[PET-MAD-S 1.6 (machine-learned potential)] ZnCd2SeTe2 (I-4m2, #119): enthalpy of formation = -0.64 eV per atom
[r²SCAN] ordered Sn0.5Ge0.5 (P63/mmc, #194): enthalpy of formation = 0.03 eV per atom
[WC] MoPt4 (I4/mmm) (remark: doubtful: it includes the strain energy of another functional's geometry): enthalpy of formation = -0.21 eV per atom
[DFT-LDA] LiCN (Pnma, #62) (remark: doubtful: it includes the strain energy of another functional's geometry): enthalpy of formation = -0.24 eV per atom; vs observed: formation enthalpy -121 kJ/mol, or -0.418 eV/atom
[r2SCAN+D3(BJ)] In2Ga2SSe3 (Pm): enthalpy of formation = -0.68 eV per atom
[MACE-MPA-0 (machine-learned potential)] Al5NiFe4 (P4/mmm, #123): enthalpy of formation = -0.40 eV per atom
[r²SCAN] Zn3Pt2Pd2Mn (Pmmm, #47): enthalpy of formation = -0.62 eV per atom
[DFT-LDA] Mg2Pb2TeSSe2 (P-1) (remark: doubtful: it includes the strain energy of another functional's geometry): enthalpy of formation = -0.84 eV per atom